Computed values

r2SCAN predicts that SnIn12Mg3 (P4/mmm) has a colour CIELAB (L*) of 96, a colour CIELAB (a*) of 0.00, a colour CIELAB (b*) of 0.00 and a colour CIELAB (C*) of 0.00.

r2SCAN gives Rh7Sc3P4 (C2/m) a colour CIELAB (L*) of 77, a colour CIELAB (a*) of -1, a colour CIELAB (b*) of 4 and a colour CIELAB (C*) of 4.

r2SCAN predicts that Ni3SrP3 (Pm-3n) has a colour CIELAB (L*) of 86, a colour CIELAB (a*) of 1, a colour CIELAB (b*) of 11 and a colour CIELAB (C*) of 11.

r2SCAN predicts that AgBa2Tl2O6 (C2/m) has a colour CIELAB (L*) of 45, a colour CIELAB (a*) of -1, a colour CIELAB (b*) of -7 and a colour CIELAB (C*) of 7.

r2SCAN predicts that CePd2Si2 (I4/mmm) has a colour CIELAB (L*) of 79, a colour CIELAB (a*) of 1, a colour CIELAB (b*) of 21 and a colour CIELAB (C*) of 21.

r2SCAN predicts that Y4BSe2S (I-4m2) has a colour CIELAB (L*) of 61, a colour CIELAB (a*) of 3, a colour CIELAB (b*) of 3 and a colour CIELAB (C*) of 4.

r2SCAN+rVV10 gives Au2Y6TeSe3 (C2/m) a colour CIELAB (L*) of 66, a colour CIELAB (a*) of 2, a colour CIELAB (b*) of 13 and a colour CIELAB (C*) of 13.

r2SCAN predicts that RhCoMnTi (F-43m) has a colour CIELAB (L*) of 82, a colour CIELAB (a*) of -1, a colour CIELAB (b*) of -1 and a colour CIELAB (C*) of 1.

r2SCAN+rVV10 predicts that La8AsP3Te4 (R-3m) has a colour CIELAB (L*) of 58, a colour CIELAB (a*) of -7, a colour CIELAB (b*) of -3 and a colour CIELAB (C*) of 8.

r2SCAN predicts that GaPt2Si2 (P63/mmc) has a colour CIELAB (L*) of 71, a colour CIELAB (a*) of 5, a colour CIELAB (b*) of -1 and a colour CIELAB (C*) of 5.

r2SCAN gives Ir3WY2 (P63/mmc) a colour CIELAB (L*) of 78, a colour CIELAB (a*) of -2, a colour CIELAB (b*) of 2 and a colour CIELAB (C*) of 2.

r2SCAN gives La2Pt6Si (P-3m1) a colour CIELAB (L*) of 78, a colour CIELAB (a*) of 1, a colour CIELAB (b*) of 2 and a colour CIELAB (C*) of 2.